DFT results

crystal & space group & theory & magnetic moment [μB/atom] \\
\hline
BaPdH2 & P4_2/mmc & r2SCAN & 0.00 \\
Zn3In2S6 & P2/m & r2SCAN & 0.00 \\